Simulation summary

Si(001) 2×1 surface, H-terminated away from the reaction site, with one Ga atom immediately beneath the site, reaction Cl* + H* → HCl(g) (recombinative desorption) at the two atoms of one dimer (Si-Cl and Si-H), surface supercell of 2.36 nm² by r2SCAN+rVV10 => zero-point correction to the activation barrier -0.11 eV, zero-point correction to the reaction energy (to the separated products) -0.06 eV